When a W dopant on a Cu site (W_Cu) in AlCu (space group #12) (Cu sublattice 4i, first neighbor Al, first-neighbor distance 2.38 Å, cell choice β = 125°) is calculated with r2SCAN + defect scattering theory (remark: not checked against measurements), the residual resistivity in the dilute limit (averaged over directions) is 39.9 μΩ cm per at.%, the residual resistivity in the dilute limit (along a) is 47.0 μΩ cm per at.%, the residual resistivity in the dilute limit (along b) is 34.4 μΩ cm per at.% and the residual resistivity in the dilute limit (along c) is 34.8 μΩ cm per at.%.
We ran r2SCAN + defect scattering theory on an Al vacancy defect (v_Al) in Al3Pt2 (space group #164) (Wyckoff position 1a of Al) (remark: not checked against measurements; spin-orbit coupling would change it) and found that its residual resistivity in the dilute limit (averaged over directions) is 16.5 μΩ cm per at.%, its residual resistivity in the dilute limit (along a) is 12.5 μΩ cm per at.% and its residual resistivity in the dilute limit (along c) is 24.3 μΩ cm per at.%.
We ran LAK + defect scattering theory on Rh on a lattice site (Rh_Ag) in Ag (silver) (space group #225) and found that its residual resistivity in the dilute limit is 2.42 μΩ cm per at.%.
We ran PBEsol + defect scattering theory on Ca vacancy in Al2Ca (space group Fd-3m) (remark: not checked against measurements) and found that its residual resistivity in the dilute limit is 5.05 μΩ cm per at.%.